Computed values

crystal & system & functional & remark & result \\
\hline
bare W(110) & MoOF4 adsorbed on a full inhibitor layer of butanethiol (bound by BuSH → C4H9* + S* + ½ H2; 2.7 per nm²), 1.48 nm² cell, gas at 10 Pa & transition-state theory on rev-vdW-DF2//r2SCAN+rVV10 & not checked against measurements; the inhibitors move aside, over an unknown barrier; with estimated vibrations & log₁₀ of the equilibrium fractional surface coverage of the undissociated molecule at 400 °C, reactions excluded 0.0 \\
amorphous SiO2 film surface with an areal OH density of 4.1/nm² & HfCl4 adsorbed on a full inhibitor layer of benzotriazole (bound by benzotriazole + OH* → C6H4N3* + H2O; 2.1 per nm²), less one molecule per cell,, cell footprint 1.45 nm², gas pressure set to 10 Pa & transition-state theory on r2SCAN+rVV10 & not checked against measurements; one patch of a glass that a learned potential made; the reference layer relaxed to a lower form; the slab has a lower form; with estimated vibrations & log₁₀ of the equilibrium fractional surface coverage of the undissociated molecule at 250 °C, reactions excluded -0.1 \\
bare (111) face of copper & bis(ethylcyclopentadienyl)ruthenium adsorbed on a full inhibitor layer of ethanethiol (bound by EtSH → C2H5S* + ½ H2; 6.1 per nm²), less one molecule per cell,, cell footprint 1.48 nm², gas pressure set to 10 Pa & transition-state theory on rev-vdW-DF2//r2SCAN+rVV10 & not checked against measurements; with estimated vibrations & log₁₀ of the equilibrium fractional surface coverage of the undissociated molecule at 250 °C, reactions excluded -8.6 \\
amorphous Si3N4 with 4.3 NH2 and 4.3 NH per nm² & MoO2Br2 adsorbed on a full inhibitor layer of acetic acid (bound by AcOH + NH2* → C2H3O2* + NH3; 4.3 per nm²), 1.16 nm² cell, gas at 10 Pa & transition-state theory on optB88-vdW//r2SCAN+rVV10 & not checked against measurements; one patch of a glass that a learned potential made; the slab has a lower form; with estimated vibrations & log₁₀ of the equilibrium fractional surface coverage of the undissociated molecule at 400 °C, reactions excluded -6.0 \\